{"compound": "brownmillerite Sr₂In₂O₅", "space_group": "Ima2", "system": "substitutional Ni impurity at the In site", "method": "the study of a defect in DD-RSH-CAM (with r2SCAN's lattice and size correction)", "DD-RSH-CAM acceptor transition level of the defect relative to the valence band maximum [eV]": 0.98, "depth of the deepest CTL from the closest band edge (DD-RSH-CAM functional) [eV]": 0.98}
{"compound": "8H-SiC", "space_group": "P6₃mc", "system": "interstitial H atom", "method": "the study of a defect in DD-RSH-CAM (with r2SCAN's lattice and size correction)", "DD-RSH-CAM acceptor transition level of the defect relative to the valence band maximum [eV]": 1.96, "depth of the deepest CTL from the closest band edge (DD-RSH-CAM functional) [eV]": 0.93, "DD-RSH-CAM donor level of Hi below the conduction band minimum [eV]": 0.93, "ΔE_form(H_i, q = +1, EF = E_VBM) from DD-RSH-CAM with a H₂(g) reservoir [eV]": 1.10}
{"compound": "ordered ZnTe₀.₇₅Se₀.₂₅", "space_group": "P-43m", "system": "substitutional Cu impurity at the Zn site", "method": "the study of a defect in DD-RSH-CAM (with r2SCAN+rVV10's lattice and size correction)", "DD-RSH-CAM acceptor transition level of the defect relative to the valence band maximum [eV]": 0.90, "depth of the deepest CTL from the closest band edge (DD-RSH-CAM functional) [eV]": 0.90}
{"compound": "Cs2LiTbCl6", "space_group": "Fm-3m", "system": "Cl vacancy", "method": "the study of a defect in DD-RSH-CAM (with r2SCAN+rVV10's lattice and size correction)", "remark": "4f levels left out", "DD-RSH-CAM acceptor transition level of the defect relative to the valence band maximum [eV]": 7.16, "depth of the deepest CTL from the closest band edge (DD-RSH-CAM functional) [eV]": 2.08, "DD-RSH-CAM donor ionisation energy E_CBM − ED of the anion vacancy [eV]": 2.08}
{"compound": "AgInS2", "space_group": "Pna21", "system": "interstitial F", "method": "the study of a defect in DD-RSH-CAM (with r2SCAN's lattice and size correction)", "DD-RSH-CAM acceptor transition level of the defect relative to the valence band maximum [eV]": 0.43, "depth of the deepest CTL from the closest band edge (DD-RSH-CAM functional) [eV]": 0.43}
{"compound": "AgZnGaTe₃", "space_group": "Cm", "system": "interstitial S atom", "method": "the study of a defect in DD-RSH-CAM (with r2SCAN+rVV10's lattice and size correction)", "DD-RSH-CAM acceptor transition level of the defect relative to the valence band maximum [eV]": 1.28, "depth of the deepest CTL from the closest band edge (DD-RSH-CAM functional) [eV]": 0.01}
{"compound": "Bi₁₄O₂₀(SO₄)", "space_group": "Cm", "system": "substitutional Cu impurity at the Bi site", "method": "the study of a defect in DD-RSH-CAM (on r2SCAN's structures)", "DD-RSH-CAM acceptor transition level of the defect relative to the valence band maximum [eV]": 0.44, "depth of the deepest CTL from the closest band edge (DD-RSH-CAM functional) [eV]": 0.44}
{"compound": "Zn₃SeS₂", "space_group": "Cc", "system": "S monovacancy", "method": "the study of a defect in DD-RSH-CAM (with r2SCAN's lattice and size correction)", "DD-RSH-CAM acceptor transition level of the defect relative to the valence band maximum [eV]": 3.16, "depth of the deepest CTL from the closest band edge (DD-RSH-CAM functional) [eV]": 1.82, "DD-RSH-CAM donor ionisation energy E_CBM − ED of the anion vacancy [eV]": 1.84}
{"compound": "Cs₂PbO₂", "space_group": "P-1", "system": "substitutional Ag impurity at the Pb site", "method": "the study of a defect in DD-RSH-CAM (with r2SCAN+rVV10's lattice and size correction)", "DD-RSH-CAM acceptor transition level of the defect relative to the valence band maximum [eV]": 1.33, "depth of the deepest CTL from the closest band edge (DD-RSH-CAM functional) [eV]": 1.33}
{"compound": "GaAs", "system": "As monovacancy", "method": "the study of a defect in DD-RSH-CAM (with r2SCAN's lattice and size correction)", "DD-RSH-CAM acceptor transition level of the defect relative to the valence band maximum [eV]": 1.14, "distance of the deepest anion-vacancy transition level from the closest band edge in DD-RSH-CAM [eV]": 0.61, "DD-RSH-CAM donor ionization energy [eV]": 0.61}
{"compound": "CdSiAsP", "space_group": "I2₁2₁2₁", "system": "interstitial H atom", "method": "the study of a defect in DD-RSH-CAM (with r2SCAN+rVV10's lattice and size correction)", "DD-RSH-CAM acceptor transition level of the defect relative to the valence band maximum [eV]": 1.32, "depth of the deepest CTL from the closest band edge (DD-RSH-CAM functional) [eV]": 0.55, "DD-RSH-CAM donor level of Hi below the conduction band minimum [eV]": 0.55, "ΔE_form(H_i, q = +1, EF = E_VBM) from DD-RSH-CAM with a H₂(g) reservoir [eV]": 0.48}
{"compound": "AcSBr", "space_group": "P21/c", "system": "S vacancy", "method": "the study of a defect in DD-RSH-CAM (with r2SCAN+rVV10's lattice and size correction)", "DD-RSH-CAM acceptor transition level of the defect relative to the valence band maximum [eV]": 4.70, "depth of the deepest CTL from the closest band edge (DD-RSH-CAM functional) [eV]": 2.21, "DD-RSH-CAM donor ionisation energy E_CBM − ED of the anion vacancy [eV]": 1.51}
{"compound": "K2PbO2", "space_group": "P-1", "system": "interstitial H", "method": "the study of a defect in DD-RSH-CAM (with r2SCAN+rVV10's lattice and size correction)", "DD-RSH-CAM acceptor transition level of the defect relative to the valence band maximum [eV]": 3.19, "depth of the deepest CTL from the closest band edge (DD-RSH-CAM functional) [eV]": 1.06, "DD-RSH-CAM donor level of Hi below the conduction band minimum [eV]": 1.06, "ΔE_form(H_i, q = +1, EF = E_VBM) from DD-RSH-CAM with a H₂(g) reservoir [eV]": -1.78}
{"compound": "ordered Mg₀.₇₅Zn₀.₂₅Se", "space_group": "P-43m", "system": "Se monovacancy", "method": "the study of a defect in DD-RSH-CAM (with r2SCAN+rVV10's lattice and size correction)", "DD-RSH-CAM acceptor transition level of the defect relative to the valence band maximum [eV]": 3.89, "depth of the deepest CTL from the closest band edge (DD-RSH-CAM functional) [eV]": 1.62, "DD-RSH-CAM donor ionisation energy E_CBM − ED of the anion vacancy [eV]": 1.62}
{"compound": "C₄O₂S₄", "space_group": "P2₁/c", "system": "S interstitial", "method": "the study of a defect in DD-RSH-CAM (with r2SCAN+rVV10's lattice and size correction)", "DD-RSH-CAM acceptor transition level of the defect relative to the valence band maximum [eV]": 3.36, "depth of the deepest CTL from the closest band edge (DD-RSH-CAM functional) [eV]": 1.44}
{"compound": "S8O", "space_group": "Pca21", "system": "interstitial H", "method": "the study of a defect in DD-RSH-CAM (with r2SCAN+rVV10's lattice and size correction)", "DD-RSH-CAM acceptor transition level of the defect relative to the valence band maximum [eV]": 2.88, "depth of the deepest CTL from the closest band edge (DD-RSH-CAM functional) [eV]": 2.22, "DD-RSH-CAM donor level of Hi below the conduction band minimum [eV]": 2.22, "ΔE_form(H_i, q = +1, EF = E_VBM) from DD-RSH-CAM with a H₂(g) reservoir [eV]": -0.88}
{"compound": "ZnAl₄As₄Se", "space_group": "R3m", "system": "interstitial H atom", "method": "the study of a defect in DD-RSH-CAM (with r2SCAN+rVV10's lattice and size correction)", "DD-RSH-CAM acceptor transition level of the defect relative to the valence band maximum [eV]": 1.20, "depth of the deepest CTL from the closest band edge (DD-RSH-CAM functional) [eV]": 1.09, "DD-RSH-CAM donor level of Hi below the conduction band minimum [eV]": 1.09, "ΔE_form(H_i, q = +1, EF = E_VBM) from DD-RSH-CAM with a H₂(g) reservoir [eV]": 0.77}
{"compound": "Cs6BaBr8", "space_group": "R-3", "system": "Br vacancy", "method": "the study of a defect in DD-RSH-CAM (on r2SCAN+rVV10's structures)", "DD-RSH-CAM acceptor transition level of the defect relative to the valence band maximum [eV]": 7.14, "depth of the deepest CTL from the closest band edge (DD-RSH-CAM functional) [eV]": 1.35, "DD-RSH-CAM donor ionisation energy E_CBM − ED of the anion vacancy [eV]": 1.35}
{"compound": "SnO", "space_group": "Pmn2₁", "system": "substitutional H impurity at the Sn site", "method": "the study of a defect in DD-RSH-CAM (with r2SCAN+rVV10's lattice and size correction)", "DD-RSH-CAM acceptor transition level of the defect relative to the valence band maximum [eV]": 0.42, "depth of the deepest CTL from the closest band edge (DD-RSH-CAM functional) [eV]": 0.42}
{"compound": "MgPdF₆", "space_group": "R-3", "system": "substitutional Na impurity at the Mg site", "method": "the study of a defect in DD-RSH-CAM (with r2SCAN's lattice and size correction)", "DD-RSH-CAM acceptor transition level of the defect relative to the valence band maximum [eV]": 2.46, "depth of the deepest CTL from the closest band edge (DD-RSH-CAM functional) [eV]": 2.46}
{"compound": "M-type HoTaO₄", "system": "O monovacancy", "method": "the study of a defect in DD-RSH-CAM (with r2SCAN's lattice and size correction)", "remark": "4f levels left out", "DD-RSH-CAM acceptor transition level of the defect relative to the valence band maximum [eV]": 5.93, "depth of the deepest CTL from the closest band edge (DD-RSH-CAM functional) [eV]": 2.79, "DD-RSH-CAM donor ionisation energy E_CBM − ED of the anion vacancy [eV]": 2.39}
{"compound": "hexagonal Li₂O₂", "space_group": "P6₃/mmc", "system": "interstitial H atom", "method": "the study of a defect in DD-RSH-CAM (with r2SCAN+rVV10's lattice and size correction)", "DD-RSH-CAM acceptor transition level of the defect relative to the valence band maximum [eV]": 2.92, "depth of the deepest CTL from the closest band edge (DD-RSH-CAM functional) [eV]": 2.92, "DD-RSH-CAM donor level of Hi below the conduction band minimum [eV]": 5.97, "ΔE_form(H_i, q = +1, EF = E_VBM) from DD-RSH-CAM with a H₂(g) reservoir [eV]": -1.73}
{"compound": "Ag₂HgGeTeS₃", "space_group": "Cm", "system": "Ag on the Hg site", "method": "the study of a defect in DD-RSH-CAM (with r2SCAN+rVV10's lattice and size correction)", "DD-RSH-CAM acceptor transition level of the defect relative to the valence band maximum [eV]": 0.15, "depth of the deepest CTL from the closest band edge (DD-RSH-CAM functional) [eV]": 0.15}
{"compound": "MgSiAsP", "space_group": "I212121", "system": "interstitial H", "method": "the study of a defect in DD-RSH-CAM (with r2SCAN's lattice and size correction)", "DD-RSH-CAM acceptor transition level of the defect relative to the valence band maximum [eV]": 1.51, "depth of the deepest CTL from the closest band edge (DD-RSH-CAM functional) [eV]": 0.53, "DD-RSH-CAM donor level of Hi below the conduction band minimum [eV]": 0.53, "ΔE_form(H_i, q = +1, EF = E_VBM) from DD-RSH-CAM with a H₂(g) reservoir [eV]": 0.25}